Relaxed structures from a DFT study of Mg on B's site next to a vacancy of N in BN (F-43m)

They can include metastable forms and reference structures, such as a clean host or a free molecule. Learned potentials proposed many of the starting structures, and made any amorphous part.

A periodic cell (B255MgN255), relaxed in r2SCAN:
511
Lattice="0 14.4384 0 0 0 -14.4384 -14.4384 0 0" pbc="T T T"
B -1.805 1.805 -14.414
B -3.616 3.616 -14.433
B -14.436 10.824 -14.436
B -10.824 14.436 -14.436
Mg -14.204 14.203 -14.203
N -11.737 0.888 -13.536
N -8.122 0.903 -13.535
N -4.516 0.905 -13.534
N -13.539 2.712 -13.539
N -9.926 2.708 -13.535
N -6.319 2.709 -13.534
N -2.73 2.73 -13.53
N -11.73 4.516 -13.536
N -8.122 4.514 -13.535
N -4.52 4.52 -13.534
N -0.905 4.516 -13.534
N -13.536 6.318 -13.536
N -9.926 6.318 -13.536
N -6.319 6.319 -13.535
N -2.709 6.319 -13.534
N -11.73 8.121 -13.536
N -8.122 8.121 -13.536
N -4.514 8.122 -13.535
N -0.903 8.122 -13.535
N -13.534 9.923 -13.534
N -9.923 9.923 -13.536
N -6.319 9.925 -13.536
N -2.708 9.926 -13.535
N -11.723 11.723 -13.53
N -8.121 11.73 -13.536
N -4.516 11.729 -13.536
N -0.889 11.737 -13.536
N -9.923 13.534 -13.534
N -6.318 13.536 -13.536
N -2.712 13.539 -13.539
N -0.999 0.999 -13.43
B -9.018 0.001 -12.632
B -5.414 0.003 -12.634
B -1.829 0.042 -12.63
B -10.821 1.815 -12.627
B -7.218 1.807 -12.633
B -3.618 1.814 -12.628
B -0.042 1.829 -12.63
B -12.64 3.611 -12.64
B -9.022 3.612 -12.632
B -5.418 3.614 -12.631
B -1.815 3.618 -12.628
B -10.83 5.415 -12.635
B -7.22 5.416 -12.633
B -3.614 5.418 -12.631
B -0.003 5.414 -12.634
B -12.634 7.217 -12.634
B -9.024 7.219 -12.634
B -5.416 7.22 -12.633
B -1.807 7.218 -12.633
B -10.827 9.019 -12.634
B -7.219 9.024 -12.634
B -3.612 9.022 -12.632
B -0.001 9.018 -12.632
B -12.632 10.814 -12.631
B -9.02 10.827 -12.634
B -5.416 10.83 -12.635
B -1.815 10.821 -12.627
B -10.814 12.631 -12.631
B -7.217 12.634 -12.634
B -3.611 12.64 -12.64
B -12.544 0.043 -12.543
B -0.044 12.543 -12.543
N -13.536 0.888 -11.737
N -9.924 0.904 -11.728
N -6.319 0.904 -11.729
N -2.735 0.906 -11.703
N -11.732 2.707 -11.731
N -8.122 2.709 -11.729
N -4.52 2.713 -11.725
N -0.906 2.735 -11.703
N -13.536 4.516 -11.729
N -9.927 4.513 -11.731
N -6.32 4.515 -11.729
N -2.713 4.52 -11.725
N -11.731 6.318 -11.731
N -8.123 6.318 -11.731
N -4.516 6.32 -11.729
N -0.904 6.318 -11.729
N -13.537 8.121 -11.73
N -9.927 8.122 -11.731
N -6.319 8.123 -11.731
N -2.709 8.121 -11.729
N -11.731 9.925 -11.73
N -8.122 9.927 -11.731
N -4.514 9.926 -11.731
N -0.904 9.924 -11.728
N -13.53 11.723 -11.723
N -9.925 11.731 -11.73
N -6.318 11.731 -11.731
N -2.707 11.731 -11.731
N -11.723 13.53 -11.723
N -8.121 13.536 -11.73
N -4.516 13.536 -11.729
N -0.889 13.536 -11.736
B -10.812 0.007 -10.811
B -7.218 0.002 -10.827
B -3.622 0.006 -10.821
B -12.627 1.815 -10.821
B -9.02 1.809 -10.825
B -5.418 1.808 -10.825
B -1.813 1.813 -10.821
B -10.828 3.614 -10.828
B -7.22 3.613 -10.827
B -3.614 3.614 -10.825
B -0.006 3.621 -10.821
B -12.635 5.415 -10.829
B -9.024 5.416 -10.828
B -5.417 5.417 -10.827
B -1.808 5.418 -10.825
B -10.829 7.219 -10.829
B -7.22 7.22 -10.828
B -3.613 7.219 -10.827
B -0.002 7.217 -10.827
B -12.634 9.019 -10.827
B -9.024 9.024 -10.829
B -5.416 9.024 -10.828
B -1.809 9.02 -10.825
B -10.827 10.827 -10.827
B -7.219 10.829 -10.829
B -3.614 10.828 -10.828
B -0.007 10.811 -10.811
B -12.632 12.631 -10.814
B -9.02 12.634 -10.827
B -5.416 12.635 -10.829
B -1.815 12.627 -10.821
B -14.436 14.436 -10.823
N -11.729 0.904 -9.924
N -8.121 0.904 -9.925
N -4.521 0.904 -9.918
N -0.901 0.901 -9.928
N -13.535 2.708 -9.925
N -9.926 2.709 -9.925
N -6.32 2.71 -9.923
N -2.712 2.712 -9.918
N -11.731 4.513 -9.926
N -8.123 4.514 -9.925
N -4.515 4.515 -9.923
N -0.904 4.521 -9.918
N -13.536 6.318 -9.925
N -9.927 6.318 -9.927
N -6.319 6.319 -9.925
N -2.71 6.319 -9.923
N -11.731 8.122 -9.926
N -8.123 8.123 -9.927
N -4.514 8.122 -9.925
N -0.904 8.121 -9.925
N -13.537 9.923 -9.922
N -9.927 9.927 -9.927
N -6.318 9.927 -9.927
N -2.709 9.926 -9.925
N -11.731 11.731 -9.925
N -8.122 11.731 -9.926
N -4.514 11.731 -9.926
N -0.904 11.728 -9.924
N -13.534 13.534 -9.923
N -9.923 13.536 -9.922
N -6.319 13.536 -9.925
N -2.708 13.535 -9.925
B -12.633 0.001 -9.018
B -9.02 0.002 -9.02
B -5.418 0.002 -9.021
B -1.806 0 -9.023
B -10.826 1.809 -9.019
B -7.219 1.807 -9.021
B -3.613 1.807 -9.02
B 0 1.805 -9.023
B -12.632 3.612 -9.022
B -9.023 3.612 -9.023
B -5.416 3.612 -9.021
B -1.807 3.613 -9.02
B -10.829 5.416 -9.024
B -7.22 5.416 -9.023
B -3.612 5.416 -9.021
B -0.002 5.418 -9.021
B -12.634 7.219 -9.024
B -9.024 7.22 -9.024
B -5.416 7.22 -9.023
B -1.807 7.219 -9.021
B -10.829 9.024 -9.024
B -7.22 9.024 -9.024
B -3.613 9.023 -9.023
B -0.003 9.02 -9.02
B -12.634 10.827 -9.019
B -9.024 10.829 -9.024
B -5.416 10.828 -9.024
B -1.809 10.825 -9.019
B -10.827 12.634 -9.019
B -7.219 12.634 -9.024
B -3.612 12.632 -9.022
B -0.001 12.632 -9.018
N -13.535 0.903 -8.121
N -9.925 0.904 -8.121
N -6.319 0.903 -8.119
N -2.708 0.902 -8.122
N -11.73 2.709 -8.121
N -8.121 2.709 -8.121
N -4.514 2.709 -8.119
N -0.902 2.708 -8.122
N -13.535 4.514 -8.122
N -9.926 4.514 -8.122
N -6.318 4.514 -8.12
N -2.709 4.514 -8.119
N -11.731 6.318 -8.123
N -8.122 6.318 -8.122
N -4.514 6.318 -8.12
N -0.903 6.319 -8.119
N -13.536 8.121 -8.121
N -9.927 8.123 -8.123
N -6.318 8.122 -8.122
N -2.709 8.121 -8.121
N -11.731 9.927 -8.122
N -8.123 9.927 -8.123
N -4.514 9.926 -8.122
N -0.904 9.925 -8.121
N -13.537 11.73 -8.121
N -9.927 11.731 -8.122
N -6.319 11.731 -8.123
N -2.709 11.729 -8.121
N -11.73 13.536 -8.121
N -8.122 13.536 -8.121
N -4.514 13.535 -8.122
N -0.903 13.535 -8.121
B -10.828 0.002 -7.217
B -7.219 0.001 -7.219
B -3.611 0 -7.219
B -0.001 0.001 -7.217
B -12.633 1.807 -7.218
B -9.022 1.807 -7.218
B -5.415 1.806 -7.217
B -1.805 1.805 -7.218
B -10.827 3.613 -7.219
B -7.218 3.611 -7.218
B -3.61 3.61 -7.217
B 0 3.611 -7.219
B -12.633 5.416 -7.22
B -9.023 5.416 -7.219
B -5.415 5.415 -7.218
B -1.806 5.415 -7.217
B -10.829 7.22 -7.22
B -7.22 7.219 -7.219
B -3.611 7.218 -7.218
B -0.001 7.219 -7.219
B -12.634 9.024 -7.219
B -9.024 9.024 -7.22
B -5.416 9.023 -7.219
B -1.807 9.022 -7.218
B -10.829 10.829 -7.219
B -7.22 10.828 -7.22
B -3.613 10.827 -7.219
B -0.002 10.828 -7.217
B -12.634 12.634 -7.217
B -9.024 12.634 -7.219
B -5.416 12.633 -7.22
B -1.807 12.633 -7.218
N -11.73 0.904 -6.318
N -8.12 0.903 -6.319
N -4.513 0.902 -6.318
N -0.903 0.902 -6.318
N -13.535 2.709 -6.319
N -9.924 2.71 -6.319
N -6.316 2.708 -6.316
N -2.707 2.707 -6.317
N -11.729 4.515 -6.32
N -8.121 4.514 -6.317
N -4.512 4.512 -6.316
N -0.902 4.513 -6.318
N -13.535 6.319 -6.319
N -9.925 6.319 -6.319
N -6.317 6.317 -6.317
N -2.708 6.316 -6.316
N -11.731 8.123 -6.318
N -8.122 8.122 -6.318
N -4.514 8.12 -6.317
N -0.903 8.12 -6.319
N -13.536 9.925 -6.318
N -9.927 9.927 -6.318
N -6.319 9.925 -6.319
N -2.71 9.923 -6.319
N -11.731 11.731 -6.318
N -8.123 11.731 -6.318
N -4.516 11.729 -6.32
N -0.904 11.729 -6.318
N -13.536 13.536 -6.318
N -9.926 13.536 -6.318
N -6.319 13.535 -6.319
N -2.709 13.535 -6.319
B -12.634 0.003 -5.414
B -9.021 0.002 -5.417
B -5.417 -0.001 -5.416
B -1.806 0 -5.413
B -10.825 1.808 -5.418
B -7.217 1.806 -5.414
B -3.608 1.804 -5.413
B 0 1.806 -5.413
B -12.632 3.614 -5.418
B -9.022 3.612 -5.415
B -5.413 3.609 -5.413
B -1.804 3.608 -5.413
B -10.827 5.417 -5.416
B -7.218 5.415 -5.414
B -3.609 5.413 -5.413
B 0.001 5.417 -5.416
B -12.633 7.22 -5.416
B -9.023 7.22 -5.416
B -5.415 7.218 -5.414
B -1.806 7.217 -5.414
B -10.829 9.024 -5.416
B -7.22 9.023 -5.416
B -3.612 9.021 -5.415
B -0.002 9.021 -5.417
B -12.635 10.83 -5.415
B -9.024 10.828 -5.416
B -5.417 10.827 -5.416
B -1.808 10.825 -5.418
B -10.83 12.635 -5.415
B -7.22 12.633 -5.416
B -3.614 12.631 -5.418
B -0.003 12.634 -5.414
N -13.534 0.905 -4.516
N -9.918 0.903 -4.521
N -6.318 0.902 -4.513
N -2.708 0.901 -4.514
N -11.725 2.713 -4.52
N -8.119 2.709 -4.514
N -4.511 2.707 -4.511
N -0.901 2.708 -4.514
N -13.534 4.52 -4.52
N -9.923 4.515 -4.515
N -6.316 4.512 -4.512
N -2.707 4.511 -4.511
N -11.729 6.32 -4.515
N -8.121 6.318 -4.513
N -4.512 6.316 -4.512
N -0.902 6.318 -4.513
N -13.535 8.122 -4.513
N -9.926 8.122 -4.514
N -6.318 8.12 -4.513
N -2.709 8.119 -4.514
N -11.731 9.926 -4.513
N -8.123 9.925 -4.514
N -4.515 9.923 -4.515
N -0.904 9.918 -4.52
N -13.536 11.729 -4.515
N -9.927 11.731 -4.513
N -6.32 11.729 -4.515
N -2.713 11.725 -4.52
N -11.73 13.536 -4.515
N -8.122 13.535 -4.513
N -4.52 13.534 -4.52
N -0.905 13.534 -4.516
B -10.821 0.006 -3.621
B -7.219 0 -3.61
B -0.003 0.003 -3.607
B -12.629 1.814 -3.618
B -9.02 1.807 -3.613
B -5.413 1.804 -3.608
B -1.8 1.8 -3.603
B -14.433 3.616 -3.616
B -10.825 3.614 -3.614
B -7.217 3.61 -3.61
B -3.606 3.606 -3.606
B -12.632 5.418 -3.614
B -9.022 5.416 -3.611
B -5.413 5.413 -3.609
B -1.804 5.413 -3.608
B -10.827 7.219 -3.612
B -7.218 7.218 -3.611
B -3.61 7.217 -3.61
B 0 7.219 -3.61
B -12.632 9.022 -3.612
B -9.023 9.023 -3.612
B -5.416 9.021 -3.611
B -1.807 9.02 -3.613
B -10.828 10.828 -3.613
B -7.22 10.827 -3.612
B -3.614 10.825 -3.614
B -0.006 10.821 -3.621
B -12.64 12.64 -3.61
B -9.022 12.632 -3.612
B -5.418 12.631 -3.614
B -1.815 12.629 -3.618
B -3.616 14.433 -3.616
N -11.703 0.906 -2.735
N -8.122 0.902 -2.708
N -4.514 0.901 -2.708
N -0.899 0.899 -2.707
N -13.531 2.73 -2.73
N -9.919 2.712 -2.712
N -6.317 2.707 -2.707
N -2.705 2.705 -2.705
N -11.725 4.52 -2.713
N -8.119 4.514 -2.709
N -4.511 4.511 -2.706
N -0.901 4.514 -2.708
N -13.535 6.319 -2.709
N -9.924 6.319 -2.71
N -6.316 6.316 -2.708
N -2.707 6.317 -2.707
N -11.73 8.121 -2.709
N -8.121 8.121 -2.709
N -4.514 8.119 -2.709
N -0.902 8.122 -2.708
N -13.535 9.926 -2.708
N -9.926 9.926 -2.709
N -6.32 9.923 -2.71
N -2.712 9.919 -2.712
N -11.732 11.731 -2.707
N -8.122 11.729 -2.709
N -4.52 11.725 -2.713
N -0.906 11.703 -2.735
N -13.539 13.539 -2.712
N -9.926 13.535 -2.708
N -6.319 13.535 -2.709
N -2.73 13.53 -2.73
B -12.63 0.042 -1.828
B -9.023 0 -1.805
B -5.414 0 -1.806
B -14.414 1.805 -1.804
B -10.822 1.813 -1.813
B -7.218 1.805 -1.805
B -3.603 1.8 -1.799
B -12.629 3.618 -1.814
B -9.02 3.613 -1.807
B -5.413 3.608 -1.803
B -1.8 3.603 -1.799
B -10.825 5.418 -1.808
B -7.217 5.415 -1.805
B -3.608 5.413 -1.803
B 0 5.413 -1.806
B -12.633 7.218 -1.807
B -9.022 7.219 -1.807
B -5.415 7.217 -1.805
B -1.805 7.218 -1.805
B -10.826 9.02 -1.809
B -7.219 9.022 -1.807
B -3.613 9.02 -1.807
B 0 9.023 -1.805
B -12.627 10.821 -1.815
B -9.02 10.825 -1.809
B -5.418 10.825 -1.808
B -1.813 10.822 -1.813
B -10.821 12.627 -1.815
B -7.218 12.633 -1.807
B -3.618 12.629 -1.814
B -0.042 12.63 -1.828
B -1.805 14.414 -1.804
N -13.43 0.999 -0.999
N -0.999 13.43 -0.999
N -9.928 0.901 -0.901
N -6.318 0.902 -0.902
N -2.708 0.899 -0.898
N -11.703 2.735 -0.906
N -8.122 2.708 -0.902
N -4.514 2.708 -0.901
N -0.899 2.707 -0.898
N -13.534 4.516 -0.905
N -9.918 4.521 -0.903
N -6.318 4.513 -0.902
N -2.708 4.514 -0.901
N -11.729 6.318 -0.904
N -8.12 6.319 -0.903
N -4.513 6.318 -0.902
N -0.903 6.318 -0.902
N -13.535 8.122 -0.903
N -9.925 8.121 -0.904
N -6.319 8.12 -0.903
N -2.708 8.122 -0.902
N -11.728 9.924 -0.903
N -8.121 9.925 -0.904
N -4.521 9.918 -0.903
N -0.901 9.928 -0.901
N -13.536 11.737 -0.888
N -9.924 11.728 -0.903
N -6.319 11.729 -0.904
N -2.735 11.703 -0.906
N -11.737 13.536 -0.888
N -8.122 13.535 -0.903
N -4.516 13.534 -0.905
B -7.217 0.001 -0.001
B -3.607 0.003 -0.003
B -12.63 1.829 -0.042
B -9.023 1.805 0
B -5.414 1.806 0.001
B -10.821 3.621 -0.006
B -7.219 3.611 0.001
B -0.003 3.607 -0.003
B -12.634 5.414 -0.002
B -9.021 5.418 -0.001
B -5.417 5.417 0.001
B -1.806 5.413 0.001
B -10.828 7.217 -0.002
B -7.219 7.219 -0.001
B -3.611 7.219 0.001
B -0.001 7.217 -0.001
B -12.633 9.018 -0.001
B -9.02 9.02 -0.002
B -5.418 9.021 -0.001
B -1.806 9.023 0
B -10.812 10.811 -0.007
B -7.218 10.828 -0.002
B -3.622 10.821 -0.006
B -12.543 12.543 -0.044
B -9.018 12.632 -0.001
B -5.414 12.634 -0.002
B -1.829 12.63 -0.042
